SmBi2O4Br [P4/mmm], neutral Bi vacancy, 32-atom cell, from the pure elements; DFT-PBEsol; defect formation enthalpy ΔHf: 4.53 eV